Simulation summary

Q: What does vdW-DF-cx give for TiSb3P (Pm) (remark: doubtful: it includes the strain energy of another functional's geometry)?
A: The enthalpy of mixing ΔH_mix from the Cmmm end members TiP4 and TiSb4 is 38.42 meV per atom.